## amorphous In-Zn oxide (In:Zn = 1:3), Zn atom (neighbours O at 1.87, 1.89 and 1.90 Å; nearest metal Zn at 2.72 Å; 3.52 Å from the defect) at interstitial H (charge +1; as a hydroxyl; nearest metals Zn at 2.3 Å, Zn at 2.5 Å, In at 2.6 Å, In at 2.9 Å and Zn at 2.9 Å)
LAK ΔSCF on r2SCAN geometries results
remark: not checked against measurements; a learned potential made the glass; includes a lasting rearrangement of the glass; without the cell's charged background, about 0.2 eV higher per unit of positive charge
Zn 2p core-level binding energy shift relative to the Zn average in the defect-free film: 0.62 eV

## a-GaZnO (Ga:Zn = 1:1), Zn atom (with a share of the trapped electrons; neighbours O at 1.96, 2.08 and 2.09 Å; nearest metal Zn at 2.39 Å; 1.78 Å from the defect) at an O vacancy holding one H (charge -1; as H on metal; the missing O was bonded to 1 Ga and 3 Zn; nearest metals Zn at 1.7 Å, Ga at 1.7 Å, Zn at 1.8 Å, Zn at 2.1 Å and Zn at 3.7 Å)
LAK ΔSCF on r2SCAN geometries results
remark: not checked against measurements; a learned potential made the glass; it may ionize in a larger cell; metals trap two of the electrons; without the cell's charged background, about 0.2 eV higher per unit of positive charge
Zn 2p core-level binding energy shift relative to the Zn average in the defect-free film: -0.72 eV